Relaxed structures from a DFT study of these cases:
- a regular As-As bond with added O near the interface of Al2O3 on As-terminated GaAs(001)
- a regular As-As bond near the interface of Al2O3 on As-terminated GaAs(001)

They can include metastable forms and reference structures, such as a clean host or a free molecule. Learned potentials proposed many of the starting structures, and made any amorphous part.

A periodic cell (Al56As56Ga48H4O79, charge -2), relaxed in r2SCAN:
243
Lattice="11.3358 0 0 0 11.3358 0 -0.0883 -0.3394 31.3893" pbc="T T T"
As 9.57 3.435 0.194
As 3.625 3.549 0.267
As 1.143 6.561 0.306
As 7.506 7.291 0.339
As 0.85 0.399 0.395
H 0.069 5.505 0.505
As 10.296 10.017 0.556
As 4.828 10.136 0.734
As 6.533 0.578 0.935
Ga 8.523 5.291 1.479
Ga 11.152 2.49 1.72
Ga 2.69 5.264 1.725
Ga 5.342 2.672 1.77
Ga 0.012 8.06 1.845
Ga 5.86 8.159 1.895
Ga 2.728 11.004 1.9
Ga 8.541 10.919 2.093
As 7.029 3.949 3.046
As 4.208 6.723 3.085
As 1.305 3.841 3.198
As 9.813 6.674 3.162
As 4.092 1.147 3.303
As 9.896 1.123 3.34
As 1.408 9.48 3.274
As 7.108 9.517 3.472
Ga 5.609 5.302 4.543
Ga 8.369 2.546 4.619
Ga 11.237 5.275 4.606
Ga 2.825 8.053 4.643
Ga 2.681 2.51 4.728
Ga 11.299 10.942 4.679
Ga 5.564 11.009 4.697
Ga 8.505 8.024 4.759
As 4.191 3.921 6.034
As 1.356 6.674 6.031
As 1.328 1.026 6.116
As 7.008 1.09 6.057
As 9.812 3.899 6.061
As 6.989 6.651 6.08
As 4.169 9.523 6.066
As 9.9 9.518 6.093
Ga 5.578 2.485 7.481
Ga 11.219 2.454 7.495
Ga 2.775 5.306 7.485
Ga 8.407 5.268 7.527
Ga 5.59 8.107 7.492
Ga 11.307 8.098 7.501
Ga 2.748 10.926 7.516
Ga 8.431 10.956 7.465
As 4.175 1.032 8.867
As 9.823 1.02 8.908
As 1.328 3.895 8.857
As 6.993 3.853 8.93
As 4.189 6.694 8.928
As 9.833 6.718 8.887
As 1.359 9.493 8.942
As 7.006 9.539 8.87
Ga 2.758 2.481 10.259
Ga 11.251 5.307 10.307
Ga 8.396 8.114 10.326
Ga 5.582 10.947 10.304
Ga 11.235 10.91 10.332
Ga 8.393 2.416 10.352
Ga 5.602 5.273 10.382
Ga 2.782 8.088 10.392
As 1.336 1.068 11.618
As 4.183 3.816 11.736
As 9.793 3.911 11.686
As 9.789 9.501 11.75
As 6.97 0.995 11.757
As 1.353 6.637 11.765
As 7.022 6.698 11.796
As 4.229 9.522 11.75
Ga 11.215 2.459 13.014
Ga 2.774 11.023 13.038
Ga 11.258 8.088 13.145
Ga 5.59 2.428 13.228
Ga 2.781 5.192 13.215
Ga 8.33 10.872 13.207
Ga 8.437 5.27 13.258
Ga 5.573 8.057 13.267
As 1.291 9.678 14.332
As 9.661 1.192 14.39
As 1.353 3.64 14.505
As 4.224 0.945 14.618
As 4.033 6.736 14.634
As 6.955 3.88 14.679
As 9.995 6.58 14.66
As 7.003 9.449 14.752
Ga 11.216 -0.108 15.612
Ga 3.247 9.006 15.834
Ga 5.336 5.213 16.013
Ga 2.725 2.233 16.068
Ga 8.473 2.517 16.088
Ga 0.083 5.003 16.071
Ga 8.548 7.987 16.061
Ga 5.572 10.932 16.235
As 10.17 9.592 17.066
As 2.086 5.909 17.341
As 1.26 0.643 17.476
As 7.149 1.016 17.542
As 10.099 3.571 17.517
As 3.724 4.033 17.48
As 7.001 6.601 17.489
As 1.372 9.414 17.584
O 4.637 10.415 17.726
H 6.08 2.079 17.796
Al 8.701 5.211 18.581
H 1.357 5.534 18.682
Al 10.085 9.91 19.407
Al 4.41 10.388 19.39
O 9.765 6.13 19.649
Al 6.419 7.461 19.671
O 10.859 8.385 19.989
O 5.136 8.804 19.997
O 5.432 0.404 20.133
Al 1.277 9.143 20.112
O 8.464 10.214 20.052
O 2.753 10.5 20.109
Al 7.318 0.197 20.247
O 2.763 2.051 20.232
O 8.207 4.382 20.174
O 2.316 7.538 20.179
Al 1.535 0.624 20.362
O 5.516 3.314 20.446
O 5.169 6.314 20.426
O 0.079 10.737 20.392
O 8.296 1.66 20.589
Al 4.479 1.859 20.555
Al 1.589 5.953 20.618
Al 3.995 7.632 20.647
O 0.31 2.015 20.653
O 0.375 4.657 20.664
O 7.77 7.812 20.744
Al 7.27 3.113 20.83
O 2.882 4.716 20.792
Al 1.58 3.318 20.924
Al 9.917 4.787 20.899
Al 9.603 7.456 20.869
Al 4.624 4.767 21.122
Al 10.028 1.702 21.283
Al 7.907 9.272 21.843
O 1.163 9.139 21.985
O 9.731 3.31 22.081
O 9.721 6.097 22.125
O 7.251 10.941 22.098
O 1.834 0.64 22.248
O 9.622 8.929 22.152
O 4.421 1.751 22.337
Al 11.001 10.126 22.256
O 1.382 6.425 22.396
O 3.823 7.769 22.39
O 10.16 0.401 22.458
O 7.037 2.964 22.614
O 1.552 3.48 22.871
O 4.877 4.592 22.852
Al 2.103 7.987 22.868
Al 3.453 0.409 22.981
O 4.212 10.277 23.056
O 6.728 8.535 23.163
Al 4.986 8.813 23.246
Al 5.465 2.66 23.433
Al 8.606 3.097 23.42
Al 1.42 1.827 23.504
Al 1.366 5.128 23.582
Al 7.53 0.256 23.725
Al 9.557 5.982 23.832
O 11.219 10.286 24.102
O 8.678 1.565 24.201
Al 10.084 0.389 24.391
O 6.041 0.976 24.361
O 8.553 4.549 24.384
O 2.79 1.156 24.475
O 0.02 1.737 24.498
O 11.15 5.452 24.534
O 8.775 7.402 24.465
O 8.669 10.441 24.543
Al 4.624 5.101 24.583
O 2.769 5.621 24.569
O 2.088 8.491 24.571
Al 6.776 7.683 24.811
O 4.976 3.362 24.947
O 4.956 8.228 24.922
O 6.333 5.952 25.045
Al 9.149 8.921 25.305
Al 0.805 9.507 25.313
Al 3.497 9.01 25.74
Al 7.564 4.926 25.852
Al 5.623 0.383 25.979
O 4.273 10.595 25.974
Al 2.87 0.541 26.149
Al 0.009 1.979 26.242
Al 10.863 5.092 26.298
Al 2.708 6.045 26.343
O 7.607 8.541 26.259
O 10.76 8.774 26.255
O 1.923 10.337 26.327
O 10.344 0.534 26.481
O 4.145 5.073 26.483
Al 4.751 3.42 26.717
O 10.672 3.464 26.703
O 9.085 5.636 26.651
O 4.468 1.535 26.821
O 1.691 1.832 26.82
O 6.993 0.083 26.926
O 3.138 7.702 26.923
O 6.591 3.87 26.966
O 1.095 5.642 26.961
Al 7.755 8.405 27.982
Al 11.146 8.747 28.061
Al 10.334 0.401 28.245
O 3.808 3.184 28.403
Al 8.899 5.627 28.425
O 7.482 6.738 28.509
Al 6.945 0.159 28.637
Al 1.643 2.354 28.551
O 9.445 8.648 28.597
O 0.205 10.407 28.647
Al 4.441 1.425 28.723
Al 6.825 3.587 28.738
O 1.03 7.646 28.667
Al 2.953 7.729 28.72
O 11.148 1.865 28.801
O 8.496 4.007 28.931
O 10.556 5.462 28.926
Al 1.034 5.754 28.888
O 5.14 -0.218 29.001
O 6.243 1.945 28.99
O 8.813 0.064 29.097
O 2.647 0.928 29.079
O 2.902 5.925 29.056
O 1.107 3.909 29.203
O 7.143 9.551 29.211
O 4.856 7.811 29.255
Al 10.572 3.586 29.398
O 5.667 4.884 29.39
O 2.938 9.448 29.356
Al 3.902 4.512 29.612
Al 1.752 10.773 29.561
Al 6.124 6.587 29.724
Al 4.749 9.562 29.723
Al 8.836 9.781 29.918
H 6.835 0.399 30.87

A periodic cell (Al56As56Ga48H4O79, charge -2), relaxed in r2SCAN:
243
Lattice="11.3358 0 0 0 11.3358 0 -0.0883 -0.3394 31.3893" pbc="T T T"
As 9.649 3.452 0.04
As 3.667 3.548 0.232
As 1.18 6.556 0.269
As 7.524 7.256 0.301
As 0.899 0.374 0.361
H 0.108 5.492 0.458
As 10.329 10.002 0.533
As 4.861 10.117 0.723
As 6.568 0.561 0.917
Ga 8.584 5.245 1.4
Ga 11.186 2.483 1.611
Ga 5.386 2.66 1.747
Ga 2.727 5.255 1.696
Ga 0.054 8.049 1.823
Ga 5.908 8.143 1.877
Ga 2.768 10.988 1.886
Ga 8.592 10.913 2.075
As 7.093 3.931 3.022
As 9.859 6.645 3.13
As 4.26 6.706 3.073
As 1.34 3.817 3.154
As 4.142 1.134 3.29
As 9.96 1.13 3.299
As 1.461 9.458 3.271
As 7.165 9.502 3.45
Ga 5.676 5.29 4.526
Ga 8.439 2.53 4.604
Ga 11.297 5.255 4.577
Ga 2.893 8.037 4.646
Ga 2.731 2.512 4.7
Ga 8.57 8.01 4.734
Ga 0.022 10.944 4.66
Ga 5.632 10.998 4.682
As 4.254 3.906 6.024
As 1.427 6.635 6.028
As 1.399 1.024 6.109
As 7.084 1.069 6.056
As 9.89 3.88 6.06
As 7.063 6.64 6.075
As 4.256 9.51 6.072
As 9.964 9.506 6.079
Ga 11.296 2.437 7.511
Ga 5.649 2.472 7.467
Ga 2.844 5.269 7.505
Ga 8.49 5.258 7.517
Ga 0.051 8.081 7.472
Ga 5.686 8.097 7.51
Ga 2.842 10.935 7.505
Ga 8.512 10.94 7.478
As 4.276 1.025 8.893
As 9.906 1.004 8.938
As 1.423 3.837 8.918
As 7.072 3.836 8.914
As 4.264 6.68 8.934
As 9.942 6.69 8.884
As 1.437 9.497 8.899
As 7.118 9.516 8.919
Ga 0.002 5.276 10.335
Ga 0.012 10.885 10.341
Ga 5.701 10.957 10.342
Ga 2.849 2.406 10.35
Ga 8.464 2.419 10.363
Ga 5.687 5.247 10.368
Ga 2.854 8.117 10.352
Ga 8.556 8.089 10.355
As 1.447 0.945 11.736
As 9.875 3.88 11.721
As 1.434 6.693 11.746
As 4.274 9.549 11.741
As 7.102 0.99 11.82
As 4.288 3.801 11.777
As 7.132 6.666 11.756
As 9.965 9.478 11.808
Ga 11.279 2.378 13.031
Ga 2.868 5.272 13.139
Ga 5.731 8.142 13.123
Ga 5.666 2.376 13.293
Ga 8.497 5.253 13.277
Ga 0.06 8.062 13.274
Ga 2.88 10.918 13.257
Ga 8.554 10.903 13.253
As 1.379 3.783 14.36
As 4.349 6.701 14.499
As 10.018 1.009 14.57
As 7.115 9.454 14.625
As 7.083 3.805 14.71
As 9.967 6.65 14.701
As 1.531 9.448 14.709
As 4.242 0.972 14.757
Ga 11.289 4.963 15.943
Ga 2.747 2.576 15.976
Ga 8.583 2.35 16.094
Ga 5.595 5.274 16.067
Ga 3.071 8.06 16.1
Ga 0.209 11.011 16.076
Ga 8.58 8.116 16.155
Ga 5.72 10.813 16.164
As 1.994 5.968 17.032
As 9.58 10.101 17.112
As 3.784 4.274 17.43
As 10.197 3.479 17.516
As 7.164 6.584 17.53
As 7.068 0.995 17.564
As 1.514 1.187 17.602
H 5.962 2.072 17.64
As 4.698 8.998 17.689
O 3.25 0.611 17.839
H 1.528 6.179 18.459
Al 8.768 5.138 18.576
Al 3.842 10.821 18.988
Al 9.902 9.904 19.415
O 9.787 6.087 19.654
Al 6.35 7.539 19.701
O 10.83 8.403 19.885
O 5.167 0.437 19.994
O 2.355 10.478 19.985
O 2.162 7.622 20.141
O 8.251 10.179 20.063
Al 7.089 0.174 20.249
O 8.186 4.336 20.153
O 4.976 6.379 20.164
O 2.628 2.09 20.334
Al 1.101 9.164 20.31
Al 1.309 0.692 20.385
O 11.206 10.762 20.428
O 5.409 3.376 20.467
Al 3.92 7.788 20.544
O 8.129 1.638 20.593
Al 4.357 1.927 20.565
O 0.146 2.075 20.69
O 0.332 4.712 20.665
O 7.81 7.718 20.681
Al 7.163 3.137 20.849
O 2.79 4.768 20.788
Al 1.532 6.024 20.751
Al 9.588 7.434 20.848
O 5.39 8.789 20.793
Al 9.869 4.776 20.933
Al 1.487 3.367 20.965
Al 4.543 4.913 21.075
Al 9.865 1.7 21.3
Al 7.801 9.251 21.717
O 9.608 3.309 22.1
O 9.708 6.094 22.139
O 9.551 8.966 22.069
O 1.009 9.158 22.095
O 7.121 10.954 22.094
O 1.685 0.638 22.261
O 4.364 1.676 22.342
O 3.638 7.751 22.302
Al 10.853 10.188 22.338
O 10.02 0.454 22.528
O 1.262 6.472 22.482
O 6.918 2.935 22.643
O 4.851 5.019 22.757
Al 5.034 8.807 22.794
O 1.477 3.496 22.892
Al 2.035 8.031 22.944
Al 3.322 0.345 22.95
O 6.793 8.552 23.107
O 4.081 10.209 23.068
Al 8.497 3.082 23.445
Al 1.326 1.843 23.545
Al 5.476 2.342 23.52
Al 1.316 5.136 23.638
Al 7.52 0.174 23.718
Al 9.538 5.954 23.848
O 11.161 10.373 24.149
O 8.557 1.569 24.266
O 5.995 0.828 24.396
O 8.51 4.537 24.386
O 8.79 7.396 24.445
Al 10.011 0.452 24.52
O 2.724 1.137 24.451
Al 4.632 5.161 24.48
O -0.061 1.842 24.587
O 11.098 5.383 24.596
O 2.728 5.655 24.567
O 2.049 8.603 24.628
O 8.65 10.436 24.583
Al 6.739 7.687 24.7
O 4.964 8.173 24.655
O 4.922 3.368 24.798
O 6.322 5.967 25.044
Al 9.117 8.896 25.304
Al 0.769 9.621 25.373
Al 3.631 8.87 25.546
Al 7.524 4.944 25.837
Al 5.541 0.231 26.006
O 4.129 10.51 25.993
Al 2.78 0.571 26.145
O 7.553 8.519 26.216
Al 2.719 6.012 26.333
O 10.727 8.784 26.254
Al -0.019 2.027 26.361
O 4.147 5.03 26.428
Al 10.822 5.123 26.383
O 1.64 10.608 26.447
O 10.253 0.597 26.502
Al 4.734 3.381 26.596
O 9.035 5.65 26.631
O 4.453 1.498 26.765
O 1.717 2.003 26.763
O 3.202 7.686 26.848
O 6.927 -0.04 26.933
O 6.556 3.817 26.888
O 1.104 5.635 26.94
O 10.621 3.506 26.974
Al 7.703 8.416 27.939
Al 11.114 8.717 28.046
Al 10.328 0.362 28.254
O 3.764 3.152 28.368
Al 8.861 5.675 28.408
Al 1.752 2.406 28.514
O 7.434 6.752 28.477
Al 6.935 0.131 28.639
O 1.051 7.653 28.613
Al 2.973 7.74 28.646
O 9.406 8.607 28.575
Al 4.445 1.407 28.683
O 11.232 1.799 28.725
Al 6.803 3.58 28.664
O 0.141 10.355 28.691
O 10.552 5.522 28.798
O 6.241 1.934 28.935
O 8.462 4.04 28.865
Al 1.044 5.771 28.859
O 5.134 -0.221 29.009
O 2.657 0.909 29.004
O 2.916 5.926 28.99
O 8.799 0.038 29.094
Al 10.58 3.57 29.066
O 1.104 3.929 29.136
O 4.849 7.807 29.233
O 7.122 9.535 29.213
O 5.655 4.874 29.327
O 2.94 9.445 29.313
Al 1.743 10.764 29.476
Al 3.901 4.507 29.552
Al 6.105 6.576 29.697
Al 4.74 9.552 29.71
Al 8.826 9.739 29.906
H 6.864 0.393 30.852

A periodic cell (Al56As56Ga48H4O79, charge -2), relaxed in r2SCAN:
243
Lattice="11.3358 0 0 0 11.3358 0 -0.0883 -0.3394 31.3893" pbc="T T T"
As 9.641 3.423 0.039
As 3.678 3.505 0.22
As 1.168 6.51 0.275
As 7.548 7.244 0.282
As 0.926 0.369 0.377
H 0.099 5.448 0.472
As 10.337 9.975 0.512
As 4.884 10.098 0.723
As 6.593 0.538 0.918
Ga 8.593 5.219 1.395
Ga 11.202 2.45 1.592
Ga 5.405 2.629 1.742
Ga 2.735 5.212 1.688
Ga 0.055 8.025 1.811
Ga 5.926 8.114 1.861
Ga 2.798 10.968 1.877
Ga 8.616 10.869 2.064
As 7.112 3.894 3.01
As 4.284 6.659 3.044
As 1.357 3.77 3.14
As 9.877 6.605 3.116
As 1.487 9.421 3.243
As 4.172 1.099 3.285
As 9.983 1.09 3.28
As 7.189 9.46 3.436
Ga 5.694 5.243 4.51
Ga 8.462 2.481 4.585
Ga 11.317 5.209 4.559
Ga 2.915 7.986 4.615
Ga 0.047 10.898 4.636
Ga 2.753 2.464 4.689
Ga 8.59 7.962 4.72
Ga 5.661 10.951 4.666
As 7.119 1.011 6.034
As 4.284 3.849 6.006
As 9.918 3.823 6.034
As 1.461 6.577 5.999
As 4.29 9.446 6.035
As 1.43 0.961 6.087
As 7.089 6.583 6.052
As 9.999 9.45 6.055
Ga 5.683 2.405 7.444
Ga 0.087 8.018 7.445
Ga -0.009 2.376 7.482
Ga 2.873 5.206 7.483
Ga 8.518 5.196 7.489
Ga 5.712 8.033 7.484
Ga 2.88 10.858 7.469
Ga 8.548 10.879 7.456
As 9.984 6.615 8.847
As 4.309 0.943 8.854
As 9.953 0.934 8.908
As 1.457 3.763 8.887
As 7.117 3.761 8.883
As 4.301 6.607 8.906
As 1.496 9.412 8.867
As 7.152 9.445 8.885
Ga 2.88 2.312 10.309
Ga 8.517 2.348 10.335
Ga 0.033 5.195 10.307
Ga 5.721 5.161 10.329
Ga 2.89 8.016 10.342
Ga 8.6 8.015 10.308
Ga 0.083 10.816 10.29
Ga 5.731 10.877 10.307
As 1.487 0.87 11.719
As 4.321 3.7 11.719
As 9.936 3.788 11.71
As 1.469 6.574 11.735
As 7.195 6.561 11.697
As 10.045 9.397 11.725
As 4.309 9.463 11.711
As 7.142 0.918 11.764
Ga 5.789 8.032 13.039
Ga 0.007 2.305 13.057
Ga 2.867 5.087 13.121
Ga 8.659 10.85 13.133
Ga 5.702 2.297 13.238
Ga 8.55 5.161 13.248
Ga 0.098 7.978 13.229
Ga 2.916 10.829 13.239
As 4.398 6.538 14.367
As 7.281 9.341 14.439
As 1.479 3.581 14.477
As 10.041 0.929 14.552
As 4.309 0.892 14.707
As 7.13 3.705 14.669
As 10.044 6.532 14.671
As 1.526 9.377 14.673
Ga 3.115 7.917 15.889
Ga 5.915 10.739 15.878
Ga 0.007 4.848 15.971
Ga 5.587 5.13 15.982
Ga 8.622 2.285 16.105
Ga 8.631 8.012 16.069
Ga 0.187 10.928 16.1
Ga 2.777 2.273 16.197
As 2.066 5.883 17.009
As 9.543 9.998 17.085
As 4.811 9.039 17.248
As 3.839 4.173 17.44
As 7.079 6.579 17.415
As 7.066 0.886 17.509
As 1.242 1.084 17.635
H 5.929 1.94 17.559
As 10.108 3.52 17.578
O 3.841 10.395 17.97
H 1.676 6.202 18.445
Al 8.677 5.207 18.552
Al 9.946 9.953 19.381
Al 6.23 7.679 19.458
O 9.683 6.185 19.636
Al 4.134 10.531 19.633
O 10.814 8.449 19.954
O 5.237 0.56 20.134
O 8.345 10.318 20.101
Al 7.168 0.291 20.209
O 8.127 4.435 20.172
O 4.98 6.509 20.237
O 2.132 7.68 20.206
Al 1.35 0.745 20.305
O 2.635 2.175 20.318
O 5.011 9.056 20.263
O 2.469 10.505 20.289
Al 1.094 9.244 20.392
O 11.26 10.789 20.418
O 5.394 3.477 20.502
O 8.136 1.753 20.594
Al 4.348 2.038 20.612
O 7.633 7.91 20.586
O 0.15 2.128 20.674
O 0.28 4.782 20.662
Al 3.848 7.792 20.658
O 2.763 4.856 20.793
Al 1.472 6.081 20.755
Al 9.469 7.523 20.818
Al 7.142 3.225 20.877
Al 9.809 4.865 20.91
Al 1.453 3.425 20.961
Al 4.525 4.997 21.097
Al 9.876 1.783 21.298
Al 7.761 9.353 21.725
O 9.592 3.389 22.105
O 9.612 6.183 22.123
O 9.474 9.003 22.102
O 7.1 11.022 22.092
O 0.946 9.189 22.174
O 1.641 0.753 22.279
O 4.31 1.8 22.385
O 3.653 7.886 22.4
Al 10.798 10.232 22.352
O 9.999 0.513 22.516
O 1.252 6.521 22.498
O 6.894 3.001 22.666
O 4.79 5.125 22.786
O 1.429 3.575 22.903
Al 3.257 0.467 22.966
Al 1.987 8.071 22.999
O 6.65 8.596 23.089
O 4.088 10.369 23.084
Al 4.91 8.907 23.162
Al 8.485 3.154 23.453
Al 1.272 1.926 23.569
Al 5.455 2.413 23.551
Al 7.494 0.254 23.715
Al 1.275 5.198 23.664
Al 9.481 6.033 23.839
O 11.1 10.416 24.174
O 8.539 1.636 24.266
O 5.979 0.901 24.415
O 8.465 4.612 24.392
O 8.714 7.476 24.443
Al 9.978 0.512 24.537
O 2.675 1.22 24.484
Al 4.582 5.218 24.514
O 11.228 1.902 24.619
O 11.044 5.47 24.598
O 2.678 5.727 24.604
O 8.598 10.494 24.58
Al 6.735 7.746 24.742
O 2.023 8.649 24.671
O 4.897 3.44 24.822
O 4.924 8.301 24.851
O 6.278 6.041 25.066
Al 9.089 8.97 25.323
Al 0.721 9.668 25.392
Al 3.518 8.98 25.721
Al 7.485 5.007 25.856
Al 5.536 0.32 26.036
O 4.124 10.606 26.037
Al 2.761 0.638 26.17
O 7.531 8.591 26.235
O 10.693 8.825 26.278
Al -0.069 2.068 26.404
O 4.11 5.094 26.447
Al 10.776 5.177 26.392
Al 2.67 6.061 26.381
O 1.684 10.595 26.442
O 10.226 0.611 26.51
Al 4.701 3.446 26.627
O 8.998 5.715 26.644
O 4.438 1.577 26.783
O 1.675 2.035 26.781
O 6.525 3.878 26.906
O 3.129 7.729 26.926
O 6.923 0.037 26.955
O 10.568 3.558 26.971
O 1.051 5.683 26.966
Al 7.668 8.45 27.954
Al 11.078 8.742 28.087
Al 10.291 0.375 28.271
O 3.723 3.202 28.378
Al 8.825 5.721 28.429
Al 1.715 2.439 28.53
O 7.384 6.784 28.464
O 9.364 8.637 28.592
Al 6.909 0.183 28.665
Al 4.416 1.46 28.713
O 11.184 1.832 28.696
Al 6.776 3.623 28.683
O 1.009 7.682 28.675
Al 2.933 7.761 28.724
O 0.131 10.389 28.686
O 10.509 5.559 28.828
O 8.435 4.08 28.874
Al 0.999 5.798 28.909
O 5.107 -0.173 29.02
O 2.628 0.94 28.993
O 6.214 1.981 28.956
O 2.878 5.944 29.017
O 8.767 0.045 29.117
Al 10.528 3.604 29.085
O 1.054 3.952 29.147
O 7.062 9.558 29.222
O 5.622 4.905 29.341
O 4.814 7.822 29.261
O 2.932 9.479 29.336
Al 1.731 10.794 29.497
Al 3.873 4.532 29.585
Al 6.08 6.601 29.712
Al 4.751 9.582 29.713
Al 8.767 9.746 29.947
H 6.886 0.384 30.851

A periodic cell (Al56As56Ga48H4O79, charge -1, net moment 1 μB), relaxed in r2SCAN:
243
Lattice="11.3358 0 0 0 11.3358 0 -0.0883 -0.3394 31.3893" pbc="T T T"
As 9.57 3.438 0.193
As 3.623 3.551 0.275
As 1.142 6.565 0.308
As 7.506 7.295 0.345
As 0.85 0.404 0.396
H 0.07 5.508 0.513
As 10.297 10.025 0.563
As 4.829 10.144 0.739
As 6.533 0.585 0.938
Ga 8.524 5.295 1.476
Ga 11.154 2.497 1.719
Ga 2.691 5.272 1.727
Ga 5.344 2.677 1.773
Ga 0.012 8.067 1.845
Ga 5.861 8.168 1.898
Ga 2.729 11.011 1.901
Ga 8.541 10.929 2.095
As 7.031 3.957 3.049
As 4.208 6.734 3.089
As 1.304 3.85 3.2
As 9.814 6.681 3.164
As 9.897 1.133 3.343
As 4.093 1.154 3.307
As 1.409 9.487 3.277
As 7.108 9.527 3.475
Ga 5.61 5.313 4.538
Ga 8.37 2.556 4.617
Ga 11.237 5.284 4.604
Ga 2.826 8.065 4.645
Ga 2.682 2.521 4.725
Ga 5.565 11.019 4.696
Ga 11.301 10.952 4.675
Ga 8.507 8.033 4.755
As 4.19 3.933 6.033
As 1.355 6.684 6.034
As 1.327 1.038 6.116
As 7.008 1.103 6.06
As 9.812 3.911 6.065
As 6.988 6.663 6.08
As 4.169 9.539 6.072
As 9.901 9.529 6.092
Ga 5.578 2.502 7.474
Ga 11.218 2.464 7.489
Ga 2.775 5.315 7.48
Ga 8.404 5.281 7.522
Ga 5.592 8.119 7.486
Ga 11.308 8.111 7.493
Ga 2.748 10.946 7.514
Ga 8.435 10.97 7.456
As 9.822 1.033 8.91
As 4.173 1.06 8.873
As 1.327 3.904 8.859
As 6.989 3.87 8.934
As 4.189 6.704 8.927
As 9.831 6.733 8.885
As 1.358 9.508 8.939
As 7.009 9.554 8.866
Ga 8.391 2.431 10.343
Ga 2.758 2.504 10.27
Ga 11.243 5.312 10.291
Ga 8.395 8.129 10.314
Ga 11.237 10.924 10.323
Ga 5.591 10.973 10.284
Ga 5.599 5.29 10.38
Ga 2.783 8.104 10.373
As 1.342 1.073 11.624
As 9.789 3.923 11.683
As 1.344 6.657 11.746
As 4.237 9.543 11.727
As 9.78 9.522 11.747
As 6.965 1.018 11.756
As 4.178 3.851 11.762
As 7.021 6.719 11.794
Ga 11.216 2.471 12.997
Ga 2.812 11.043 13.024
Ga 11.226 8.077 13.114
Ga 5.585 2.44 13.231
Ga 2.741 5.229 13.211
Ga 8.427 5.283 13.244
Ga 5.604 8.127 13.24
Ga 8.324 10.896 13.198
As 1.27 9.701 14.269
As 9.665 1.206 14.38
As 1.348 3.653 14.496
As 4.229 0.945 14.633
As 4.085 6.775 14.618
As 6.936 3.91 14.675
As 9.983 6.588 14.652
As 7.006 9.484 14.772
Ga 11.209 -0.095 15.611
Ga 2.918 8.715 15.82
Ga 0.054 4.996 16.05
Ga 2.727 2.255 16.053
Ga 8.463 2.539 16.063
Ga 5.354 5.24 16.061
Ga 8.545 7.991 16.058
Ga 5.611 10.988 16.268
As 10.18 9.593 17.067
As 2.053 5.9 17.308
As 1.255 0.663 17.459
As 10.097 3.561 17.501
As 3.708 4.054 17.482
As 7.02 6.604 17.498
As 7.159 1.055 17.554
As 1.352 9.44 17.62
O 4.582 10.313 17.633
H 6.094 2.121 17.809
Al 8.71 5.197 18.589
H 1.334 5.583 18.653
Al 4.402 10.359 19.323
Al 10.086 9.906 19.423
O 9.768 6.123 19.652
Al 6.419 7.453 19.679
O 10.866 8.376 19.98
O 5.128 8.789 19.963
O 8.461 10.21 20.035
O 5.426 0.376 20.079
Al 1.28 9.13 20.141
O 2.754 10.485 20.079
O 2.769 2.037 20.227
O 8.215 4.368 20.171
O 2.314 7.526 20.174
Al 7.316 0.178 20.28
Al 1.544 0.614 20.383
O 5.519 3.298 20.439
O 5.171 6.304 20.426
O 0.096 10.722 20.39
Al 4.485 1.835 20.549
O 8.293 1.647 20.595
Al 1.593 5.947 20.648
Al 3.996 7.624 20.647
O 0.313 2.004 20.652
O 0.381 4.652 20.651
O 7.771 7.806 20.748
Al 7.273 3.105 20.837
O 2.885 4.708 20.784
Al 1.584 3.309 20.925
Al 9.922 4.782 20.909
Al 9.608 7.45 20.873
Al 4.628 4.753 21.125
Al 10.031 1.694 21.292
Al 7.903 9.247 21.872
O 1.167 9.126 21.997
O 9.735 3.304 22.082
O 9.728 6.093 22.13
O 9.628 8.924 22.143
O 7.252 10.925 22.101
O 1.847 0.63 22.251
O 4.442 1.727 22.328
Al 11.006 10.119 22.276
O 1.386 6.415 22.409
O 3.824 7.758 22.389
O 10.166 0.39 22.459
O 7.042 2.959 22.617
O 1.556 3.473 22.867
O 4.875 4.579 22.852
Al 2.109 7.977 22.889
Al 3.466 0.399 22.99
O 4.217 10.262 23.036
O 6.727 8.521 23.169
Al 4.985 8.8 23.256
Al 5.471 2.646 23.437
Al 8.61 3.091 23.427
Al 1.428 1.82 23.51
Al 1.369 5.117 23.599
Al 7.536 0.246 23.734
Al 9.56 5.976 23.841
O 11.23 10.283 24.109
O 8.683 1.555 24.2
Al 10.091 0.382 24.413
O 6.045 0.966 24.36
O 8.554 4.543 24.385
O 2.801 1.152 24.476
O 0.027 1.735 24.5
O 11.152 5.445 24.54
O 8.777 7.401 24.465
O 8.675 10.427 24.542
Al 4.627 5.089 24.588
O 2.774 5.616 24.573
O 2.091 8.486 24.582
Al 6.775 7.672 24.825
O 4.979 3.351 24.948
O 4.956 8.22 24.929
O 6.334 5.942 25.046
Al 9.148 8.91 25.323
Al 0.809 9.502 25.327
Al 3.5 9.005 25.755
Al 7.565 4.917 25.858
Al 5.629 0.378 25.983
O 4.279 10.59 25.965
Al 2.877 0.538 26.154
Al 0.015 1.978 26.248
Al 10.864 5.089 26.31
O 7.607 8.53 26.269
O 10.761 8.77 26.263
O 1.932 10.332 26.335
Al 2.715 6.038 26.353
O 10.35 0.526 26.472
O 4.15 5.063 26.484
Al 4.754 3.411 26.722
O 10.668 3.46 26.701
O 9.083 5.633 26.651
O 4.472 1.528 26.824
O 1.699 1.832 26.818
O 7.001 0.077 26.924
O 3.144 7.696 26.933
O 6.593 3.861 26.969
O 1.101 5.635 26.964
Al 7.754 8.398 27.994
Al 11.147 8.738 28.072
Al 10.337 0.393 28.241
O 3.806 3.175 28.407
Al 8.898 5.622 28.428
O 7.482 6.731 28.517
Al 6.948 0.152 28.637
Al 1.653 2.352 28.552
O 9.446 8.641 28.605
O 0.207 10.402 28.648
Al 4.444 1.417 28.728
Al 6.828 3.579 28.742
O 1.033 7.639 28.673
Al 2.956 7.723 28.73
O 11.153 1.86 28.789
O 8.5 4 28.931
O 10.558 5.457 28.917
Al 1.037 5.747 28.892
O 5.143 -0.227 28.997
O 6.244 1.937 28.992
O 8.818 0.061 29.095
O 2.651 0.922 29.081
O 2.905 5.917 29.059
O 1.107 3.903 29.205
O 7.146 9.55 29.218
O 4.858 7.806 29.265
Al 10.572 3.579 29.392
O 5.67 4.875 29.394
O 2.938 9.443 29.363
Al 3.905 4.505 29.616
Al 1.753 10.768 29.563
Al 6.124 6.58 29.732
Al 4.75 9.557 29.728
Al 8.84 9.781 29.922
H 6.833 0.407 30.873
